Calculated properties

| Crystal | Space group | Method | Compound E$_f$ per Tl atom (RPA) [eV] |
|---|---|---|---|
| TlY | Cmcm | derived from the RPA on formation and cohesion (on PBEsol's orbitals) | -0.89 |